First-principles data

* ZrWTi2 (Fm-3m, no. 225): rSCAN density of states N(E) averaged over approximately EF ± 0.2 eV 1.789 states/eV per atom, ⟨vF⟩ 3.444 10⁵ m/s
* WNi4 (I4/m), +1.2% uniaxial strain along [110]: r2SCAN+SOC density of states N(E) averaged over approximately EF ± 0.2 eV 0.851 states/eV per atom
* MgWPd6 (P4/mmm, no. 123): HSE06 density of states N(E) averaged over approximately EF ± 0.2 eV 0.206 states/eV per atom
* AlLa3Y2 (P4/mmm, no. 123), on the lattice of MgLa3Y2: LDA density of states N(E) averaged over approximately EF ± 0.2 eV 1.309 states/eV per atom
* AgCuAu2 (Pmm2, no. 25): BEEF-vdW density of states N(E) averaged over approximately EF ± 0.2 eV 0.315 states/eV per atom, ⟨vF⟩ 10.65 10⁵ m/s
* SrRuZn (P-6m2, no. 187): PBEsol density of states N(E) averaged over approximately EF ± 0.2 eV 0.804 states/eV per atom, ⟨vF⟩ 3.367 10⁵ m/s, Drude plasma energy ħω_p along the c axis 4.034 eV, product of resistivity and electron mean free path, averaged over directions 12.39 10⁻¹⁶ Ω m², in-plane ρ0 × λ (⊥ c) 12.03 10⁻¹⁶ Ω m², out-of-plane (c-axis) ρλ product 13.20 10⁻¹⁶ Ω m²
* KSmTe2 (R-3m, no. 166): BEEF-vdW density of states N(E) averaged over approximately EF ± 0.2 eV 1.837 states/eV per atom, ⟨vF⟩ 0.640 10⁵ m/s, spin polarisation in the vicinity of the Fermi level 88.50 %, largest atomic spin magnetic moment 5.322 Bohr magnetons
* HfTa3Nb4 (P4/mmm): PBEsol density of states N(E) averaged over approximately EF ± 0.2 eV 1.556 states/eV per atom, Voigt–Reuss–Hill shear modulus 43.29 GPa, E_Hill 120.1 GPa, stiffness matrix element C11 234.1 GPa, stiffness matrix element C12 153.2 GPa, stiffness matrix element C13 145.8 GPa
* Zn4S2SeTe (R3m, no. 160): HSE06 density of states N(E) averaged over approximately EF ± 0.2 eV 0.126 states/eV per atom
* Sc2Ge (P4/nmm, no. 129), on the lattice of Ti2Ge: rev-vdW-DF2 density of states N(E) averaged over approximately EF ± 0.2 eV 0.648 states/eV per atom
* HfNiGe2 (P4/nmm, no. 129): HSE06 density of states N(E) averaged over approximately EF ± 0.2 eV 0.373 states/eV per atom, Voigt–Reuss–Hill shear modulus 73.40 GPa, E_Hill 186.0 GPa, stiffness matrix element C11 214.3 GPa, stiffness matrix element C12 75.46 GPa, stiffness matrix element C13 104.2 GPa
* ZrSi4C2Ge3 (Imm2, no. 44): PBEsol density of states N(E) averaged over approximately EF ± 0.2 eV 0.301 states/eV per atom, Voigt–Reuss–Hill shear modulus 45.43 GPa, E_Hill 120.2 GPa, ν (Hill average) 0.323, speed of sound (longitudinal, polycrystalline) 6.269 km/s, polycrystalline shear wave velocity 3.207 km/s
* Ti2CuAl3 (P3m1, no. 156): LDA density of states N(E) averaged over approximately EF ± 0.2 eV 0.713 states/eV per atom
* Ce2Ru2Zn (Immm, no. 71): r2SCAN density of states N(E) averaged over approximately EF ± 0.2 eV 1.195 states/eV per atom
* MgLu2C2 (P-3m1): r2SCAN density of states N(E) averaged over approximately EF ± 0.2 eV 0.039 states/eV per atom
* Cu5Al (F-43m, no. 216): WC density of states N(E) averaged over approximately EF ± 0.2 eV 0.435 states/eV per atom
* BaCuAs2 (R-3m, no. 166): r2SCAN density of states N(E) averaged over approximately EF ± 0.2 eV 0.579 states/eV per atom, orientationally averaged unscreened plasma frequency 4.944 eV, Drude plasma frequency for light polarized in the basal plane 5.589 eV, Drude plasma energy ħω_p along the c axis 3.296 eV, product of resistivity and electron mean free path, averaged over directions 13.29 10⁻¹⁶ Ω m², in-plane ρ0 × λ (⊥ c) 10.93 10⁻¹⁶ Ω m²
* Pd: WC density of states N(E) averaged over approximately EF ± 0.2 eV 2.294 states/eV per atom, ⟨vF⟩ 2.886 10⁵ m/s, orientationally averaged unscreened plasma frequency 7.252 eV, product of resistivity and electron mean free path, averaged over directions 4.177 10⁻¹⁶ Ω m²; vs lab value: plasma energy 6.5 eV (crystalline, Drude fit)
* Hf2CuPd (Fm-3m, no. 225): LDA density of states N(E) averaged over approximately EF ± 0.2 eV 0.946 states/eV per atom, ⟨vF⟩ 4.029 10⁵ m/s
* Ge2TeSe4S2 (C2, no. 5), -3% uniaxial strain along [010], other dimensions held: r2SCAN+rVV10 density of states N(E) averaged over approximately EF ± 0.2 eV 0.108 states/eV per atom, ΔE vs. the undeformed cell 7.958 meV per atom, uniaxial stress (tension positive) -3.612 GPa
* Rh2Ni3 (Immm), -1% biaxial strain in the (100) plane: r2SCAN+rVV10 density of states N(E) averaged over approximately EF ± 0.2 eV 0.972 states/eV per atom, spin polarisation in the vicinity of the Fermi level -62.69 %, largest atomic spin magnetic moment 0.952 Bohr magnetons
* Ge7C (Cm, no. 8), on the lattice of Si7C: LDA density of states N(E) averaged over approximately EF ± 0.2 eV 0.094 states/eV per atom
* Be2PbS3 (P-3m1): r2SCAN+D3(BJ) density of states N(E) averaged over approximately EF ± 0.2 eV 0.076 states/eV per atom
* Ba2YZrO6 (C2/m, no. 12), +1.2% biaxial strain in the (001) plane: optB86b-vdW density of states N(E) averaged over approximately EF ± 0.2 eV 1.046 states/eV per atom